DFT-r2SCAN gives orthorhombic rubidium iodate in Cmc2_1 a magnetic moment per atom of 0.00 μB per atom. PBE0 with 21% exact exchange gives orthorhombic Pb2SnCl6 in Pnma (share: 21) an energy gap Eg from PBE0 with a mixing parameter of 21% of 4.67 eV. r2SCAN+rVV10 gives tetragonal Zn2GeSe4 in I-42m a formation enthalpy of -0.60 eV/atom. a calculation of effective masses (r2SCAN on HSE06's structure, without spin-orbit coupling) gives YCuTe2 in P3m1 an effective hole mass mh* along the direction of smallest mass of 0.304 m_0, a mh* along the heaviest direction of 0.706 m_0 and a VB1–VB2 splitting at the VBM of 0.01 eV. r2SCAN+rVV10 predicts that Na2HgSnTe4 in I-42m has a formation enthalpy of -0.55 eV/atom. DFT-PBEsol predicts that rhombohedral Nb2Ga7C in R-3m has a density of 7.02 g/cm³ and a density of states at the Fermi level of 0.34 per eV per atom. phonons alone in PBEsol, at 300 K gives BaRh2Ge2 in I4/mmm an electron mean free path λ (300 K) of 14.7 nm. DFT-r2SCAN gives tetragonal MgCu4P2 in P4_2/mnm a density of 5.97 g/cm³, an E_compound − E_competing phases of 10 meV per atom, a crystal binding energy relative to isolated atoms of 3.70 eV/atom and a density of states at the Fermi level of 0.14 per eV per atom. DFT-r2SCAN predicts that Zn3Al4Zr3N10 in R3m has a magnetic moment per atom of 0.00 μB per atom. DFT-r2SCAN gives monoclinic TaPt3 in P2_1/m a magnetic moment per atom of 0.00 μB per atom. r2SCAN+rVV10 predicts that orthorhombic LiPbLaSe3 in Imm2 has a minimum optical vibrational frequency of -20 1/cm and a highest Γ-point phonon frequency including LO–TO splitting of 238 1/cm. r2SCAN+rVV10, for the best-conducting or the mean polarisation gives orthorhombic Zn2F5 in Immm an energy ħω_pl of the lowest plasma resonance (highest-conductivity or mean polarisation) of 2.32 eV. DFT-r2SCAN predicts that VReO6 in R3 has an average volume per atom of 12.2 Å3/atom. G₀W₀@r2SCAN gives FeOCl-type titanium nitride bromide (start: r²SCAN) a minimum direct gap from r²SCAN-based G₀W₀ of 1.43 eV and a smallest vertical gap minus band gap by single-shot GW on r2SCAN orbitals of 0.00 eV. DFT-r2SCAN predicts that Al3NbO6 in R3m (temperature: 300, grain: 20) has a LTC in the direction of easiest heat flow at 300 K from the phonon Boltzmann equation at the r2SCAN level of 19.99 W/m-K, a smallest principal value of the lattice thermal conductivity tensor at 300 K from the Boltzmann transport equation with r²SCAN of 12.61 W/m-K, an anisotropy factor κ_lat(max)/κ_lat(min) at T = 300 K from the BTE with the r2SCAN meta-GGA of 1.58, a direction-averaged phonon thermal conductivity of the isotopically pure crystal at 300 K from the Boltzmann transport equation with r2SCAN of 17.55 W/m-K, an average phonon linewidth-to-frequency ratio at 300 K from the Boltzmann transport equation with r2SCAN of 1.7 % and an off-diagonal share of the lattice thermal conductivity at 300 K from r2SCAN Boltzmann transport of 3 %. DFT-r2SCAN predicts that rhombohedral sodium indate in R-3m has an average volume per atom of 12.4 Å3/atom.